Calculated properties

ZnAl4P2Se4 [C222] by derived from HSE06, and from the study of doping limits (r2SCAN, against HSE06's band edges) -> energy difference between the n-type and p-type doping limits 1.50 eV